Calculated properties

[HSE06 hybrid DFT] AgFeO2, (001) film, about 10 Å thick (on the ordered crystal's own axes), with Na for the outermost Ag (remark: doubtful: the run may have ended in a false, metastable or unconverged electronic or spin state): largest spin moment on one atom = 2.572 μB
[HSE06 hybrid DFT] BaAg₂Bi₂ (P4/nmm): calculated band gap = 0.00 eV
[AM05] U2Co3Ge (P63/mmc): density of states within about 0.4 eV of the Fermi level = 1.659 states/eV per atom, largest spin moment on one atom = 0.001 μB
[HISS] HfSn₂S₆ (P-31m), nanosheet, 3 monolayers: electron affinity = 5.59 eV
[r2SCAN meta-GGA] Ca, (0001) thin film, around 13 angstroms thick, outermost calcium swapped out for lanthanum: density of states within about 0.2 eV of the Fermi level = 2.222 states/eV per atom
[r2SCAN meta-GGA] IrPt₂PdSi₄ (Pm), substitutional Ge impurity at the Si site (Ge_Si) (site 4 of 4), x_Ge = 12.5%: density of states within about 0.4 eV of the Fermi level = 0.228 states/eV per atom
[AK13] Ba₄NiO₆ (R-3c), neutral O-site vacancy (V_O), periodic cell with 44 atoms: net spin moment of the cell = 1.999 μB, largest spin moment on one atom = 0.766 μB
[r2SCAN meta-GGA] Cu₃ZnTe₄ (P-43m), neutral interstitial O (Oᵢ), 32-atom supercell, referenced to the pure elements (remark: doubtful): formation energy = -0.63 eV
[HISS] B₅P₂AsSb₂ (Imm2): mean electron effective mass = 0.35 m_e
[r2SCAN+D4] Ga₆N₃P₂As (Pm), neutral P-site vacancy (V_P) (site 1 of 2), 24-atom supercell, referenced to the pure elements: formation energy = 2.76 eV
[r2SCAN meta-GGA] V₃Ru (Fm-3m): volume = 13.1 Å³/atom
[HSE06 hybrid DFT] rock-salt CdSe, substitutional Li impurity at the Cd site (Li_Cd), x_Li = 6.25%: calculated widest gap near the Fermi level = 0.338 eV, calculated gap between filled and empty levels = 0.000 eV; vs experimental value: undoped CdSe (hexagonal, P63mc): band gap = 1.8 eV